Computed values

r2SCAN+U gives trigonal InCrTeO<sub>6</sub> (No. 163) an average phonon frequency of the In atoms of 161 cm⁻¹, an average phonon frequency of the Cr atoms of 336 cm⁻¹, an average phonon frequency of the Te atoms of 261 cm⁻¹ and an average phonon frequency of the O atoms of 484 cm⁻¹.
r2SCAN predicts that D019 WIr<sub>3</sub> has an average phonon frequency of the W atoms of 156 cm⁻¹ and an average phonon frequency of the Ir atoms of 153 cm⁻¹.
r2SCAN predicts that phenakite-type lithium selenate has an average phonon frequency of the Li atoms of 408 cm⁻¹, an average phonon frequency of the Se atoms of 337 cm⁻¹ and an average phonon frequency of the O atoms of 456 cm⁻¹.
r2SCAN gives tetragonal Pd<sub>21</sub>Ge<sub>8</sub> (No. 88) an average phonon frequency of the Pd atoms of 129 cm⁻¹ and an average phonon frequency of the Ge atoms of 164 cm⁻¹.
r2SCAN+rVV10 predicts that InGaS3 (Cmc21) has an average phonon frequency of the In atoms of 119 cm⁻¹, an average phonon frequency of the Ga atoms of 179 cm⁻¹ and an average phonon frequency of the S atoms of 254 cm⁻¹.
r2SCAN gives tetragonal Ra<sub>3</sub>In<sub>2</sub>O<sub>5</sub>Cl<sub>2</sub> (No. 139) an average phonon frequency of the Ra atoms of 77 cm⁻¹, an average phonon frequency of the In atoms of 173 cm⁻¹, an average phonon frequency of the O atoms of 327 cm⁻¹ and an average phonon frequency of the Cl atoms of 148 cm⁻¹.
r2SCAN predicts that Ca2PtGe3 (P6/mmm) has an average phonon frequency of the Ca atoms of 154 cm⁻¹, an average phonon frequency of the Pt atoms of 96 cm⁻¹ and an average phonon frequency of the Ge atoms of 162 cm⁻¹.
r2SCAN gives Y3TaO7 (C2221) an average phonon frequency of the Y atoms of 183 cm⁻¹, an average phonon frequency of the Ta atoms of 179 cm⁻¹ and an average phonon frequency of the O atoms of 422 cm⁻¹.
r2SCAN predicts that monoclinic Ca<sub>5</sub>ZnO<sub>6</sub> (No. 12) has an average phonon frequency of the Ca atoms of 247 cm⁻¹, an average phonon frequency of the Zn atoms of 98 cm⁻¹ and an average phonon frequency of the O atoms of 347 cm⁻¹.
r2SCAN predicts that trigonal BaHf(PO<sub>4</sub>)<sub>2</sub> (No. 147) has an average phonon frequency of the Ba atoms of 77 cm⁻¹, an average phonon frequency of the Hf atoms of 162 cm⁻¹, an average phonon frequency of the P atoms of 654 cm⁻¹ and an average phonon frequency of the O atoms of 496 cm⁻¹.
r2SCAN+rVV10 predicts that orthorhombic AlPSe<sub>4</sub> (No. 23) has an average phonon frequency of the Al atoms of 310 cm⁻¹, an average phonon frequency of the P atoms of 376 cm⁻¹ and an average phonon frequency of the Se atoms of 135 cm⁻¹.
r2SCAN+U gives Ba2YFeO5 (P21/c) an average phonon frequency of the Ba atoms of 97 cm⁻¹, an average phonon frequency of the Y atoms of 195 cm⁻¹, an average phonon frequency of the Fe atoms of 282 cm⁻¹ and an average phonon frequency of the O atoms of 350 cm⁻¹.
r2SCAN+rVV10 predicts that orthorhombic HfGeTe<sub>4</sub> (No. 36) has an average phonon frequency of the Hf atoms of 116 cm⁻¹, an average phonon frequency of the Ge atoms of 162 cm⁻¹ and an average phonon frequency of the Te atoms of 107 cm⁻¹.
r2SCAN predicts that orthorhombic YbB<sub>2</sub>O<sub>4</sub> (No. 60) has an average phonon frequency of the Yb atoms of 91 cm⁻¹, an average phonon frequency of the B atoms of 893 cm⁻¹ and an average phonon frequency of the O atoms of 514 cm⁻¹.
r2SCAN gives cubic Mn<sub>23</sub>C<sub>6</sub> (No. 225) an average phonon frequency of the Mn atoms of 227 cm⁻¹ and an average phonon frequency of the C atoms of 445 cm⁻¹.
r2SCAN gives α-beryllium oxide an average phonon frequency of the Be atoms of 692 cm⁻¹ and an average phonon frequency of the O atoms of 569 cm⁻¹.
r2SCAN gives tetragonal Y<sub>2</sub>VO<sub>4</sub>(PO<sub>4</sub>) (No. 119) an average phonon frequency of the Y atoms of 189 cm⁻¹, an average phonon frequency of the V atoms of 439 cm⁻¹, an average phonon frequency of the P atoms of 636 cm⁻¹ and an average phonon frequency of the O atoms of 472 cm⁻¹.
r2SCAN+rVV10 gives cubic RbCl (rubidium chloride) (No. 221) an average phonon frequency of the Rb atoms of 76 cm⁻¹ and an average phonon frequency of the Cl atoms of 125 cm⁻¹.
r2SCAN predicts that alpha-PbO2-type magnesium fluoride has an average phonon frequency of the Mg atoms of 348 cm⁻¹ and an average phonon frequency of the F atoms of 316 cm⁻¹.
r2SCAN+U gives orthorhombic Na<sub>2</sub>CoCl<sub>4</sub> (sodium tetrachlorocobaltate) (No. 62) an average phonon frequency of the Na atoms of 147 cm⁻¹, an average phonon frequency of the Co atoms of 176 cm⁻¹ and an average phonon frequency of the Cl atoms of 154 cm⁻¹.
r2SCAN+U gives monoclinic SrLaCoFeO<sub>6</sub> (No. 8) an average phonon frequency of the Sr atoms of 145 cm⁻¹, an average phonon frequency of the La atoms of 118 cm⁻¹, an average phonon frequency of the Co atoms of 325 cm⁻¹, an average phonon frequency of the Fe atoms of 268 cm⁻¹ and an average phonon frequency of the O atoms of 369 cm⁻¹.
r2SCAN gives L12 LaPd<sub>3</sub> (No. 221) an average phonon frequency of the La atoms of 115 cm⁻¹ and an average phonon frequency of the Pd atoms of 105 cm⁻¹.
r2SCAN predicts that rock-salt ScS (Fm-3m) has an average phonon frequency of the Sc atoms of 172 cm⁻¹ and an average phonon frequency of the S atoms of 273 cm⁻¹.
r2SCAN+U predicts that CoFeCrO4 (Imma) has an average phonon frequency of the Co atoms of 228 cm⁻¹, an average phonon frequency of the Fe atoms of 267 cm⁻¹, an average phonon frequency of the Cr atoms of 313 cm⁻¹ and an average phonon frequency of the O atoms of 457 cm⁻¹.